DFT results

According to DFT-r2SCAN, PrNi2P2 [I4/mmm] has an average Bader charge of Pr of 1.58 e, an average Bader charge of Ni of 0.00 e and an average Bader charge of P of -0.79 e.

At the r2SCAN+rVV10 level, C19H14FNO2 [P-1] shows an average Bader charge of C of 0.17 e, an average Bader charge of H of 0.08 e, an average Bader charge of O of -1.19 e, an average Bader charge of N of -1.30 e and an average Bader charge of F of -0.69 e.

At the r2SCAN+U level, Fe2(OH)3Cl [C2/m] shows an average Bader charge of Fe of 1.48 e, an average Bader charge of O of -1.32 e, an average Bader charge of H of 0.58 e and an average Bader charge of Cl of -0.75 e.

At the DFT-r2SCAN level, LaZn7 [Immm] shows an average Bader charge of La of 1.50 e and an average Bader charge of Zn of -0.21 e.

At the r2SCAN+rVV10 level, Cs3LaY2S6 [C2/m] shows an average Bader charge of Cs of 0.79 e, an average Bader charge of La of 1.92 e, an average Bader charge of Y of 2.04 e and an average Bader charge of S of -1.39 e.

According to r2SCAN+rVV10, PuH2Br6 [C2/c] has an average Bader charge of Pu of 2.06 e, an average Bader charge of H of 0.18 e and an average Bader charge of Br of -0.40 e.

At the r2SCAN+rVV10 level, La6GeAs3S2 [C2/m] shows an average Bader charge of La of 1.64 e, an average Bader charge of Ge of -1.79 e, an average Bader charge of As of -1.71 e and an average Bader charge of S of -1.45 e.

At the DFT-r2SCAN level, Lu2ZnO4 [C2/m] shows an average Bader charge of Lu of 2.19 e, an average Bader charge of Zn of 1.22 e and an average Bader charge of O of -1.40 e.

At the DFT-r2SCAN level, Ti3Ir [Immm] shows an average Bader charge of Ti of 0.82 e and an average Bader charge of Ir of -2.45 e.

At the r2SCAN+U level, CaNiF4 [C2/c] shows an average Bader charge of Ca of 1.69 e, an average Bader charge of Ni of 1.50 e and an average Bader charge of F of -0.80 e.

At the DFT-r2SCAN level, PbBeGeO4 [Cm] shows an average Bader charge of Pb of 1.44 e, an average Bader charge of Be of 1.76 e, an average Bader charge of Ge of 2.49 e and an average Bader charge of O of -1.42 e.

According to DFT-r2SCAN, Ca3Rh2Ga4 [C2/m] has an average Bader charge of Ca of 1.37 e, an average Bader charge of Rh of -1.13 e and an average Bader charge of Ga of -0.47 e.